First-principles data

When MgGeO₃ (C2/m, #12) is calculated with DFT (PBEsol), the effective mass of electrons is 0.31 m₀.

When Ti₂GaAs₃ (P6̄m2, #187) is calculated with PET-OMAD-S (machine-learned potential), the lowest ω_opt(Γ) (< 0 if imaginary) is 87.25 1/cm.

When the (11-20) surface of Ga3AlAs4 (R3m) (4.0 Å film) is calculated with r2SCAN meta-GGA, the electron affinity is 3.63 eV.

We ran revPBE+D3(BJ) on a (001) slab of rock-salt InN (t_film = 9.3 Å) and found that its specific surface energy is 1.35 J/m^2.

When a neutral vacant Ge site (site 6 of 7) in ordered Ge₀.₇Si₀.₃ (Cm, #8) (Si-rich environment, 30 atoms per supercell) is calculated with PET-OMAD-S (machine-learned potential), the formation enthalpy is 2.39 eV.

We ran DFT (PBEsol) on 2H-BaCoO₃ (P6₃/mmc, #194) and found that its ΔEf is -1.93 eV/atom.

We ran DFT (PBEsol) on the (11-20) surface of InVC2 (R3m) (8.5 Å film) and found that its specific surface energy is 1.68 J/m^2.

We ran MACE-MPA-0+D3(BJ) (machine-learned potential) on MgCdAlGa₃O₈ (R3m, #160) and found that its B0 is 167 GPa.

When the (001) surface of rock-salt ZrC (Fm-3m) (18.7 Å film) is calculated with rVV10, the electron work function is 4.25 eV. Measurements on ZrC (Fm-3m) find a work function of 3.9 eV.

We ran r2SCAN meta-GGA on In₂Ga₂AlP₂As₃ (Cm, #8) and found that its density ρ is 4.755 g/cm3, its average nearest-neighbour interatomic distance is 2.442 Å, its lattice parameter along the a axis is 21.15 Å, its lattice constant b is 4.055 Å, its unit cell dimension c is 5.776 Å and its lattice angle β of the conventional cell is 105.7 degrees.

We ran DFT (PBE) on Ni2Cl3Br (C2/m) and found that its net spin moment is 0.67 Bohr magnetons per atom.

We ran SevenNet-l3i5+D3(BJ) (machine-learned potential) on ZrGeSi4N8 (P1) and found that its V/N is 10.7 A^3/atom.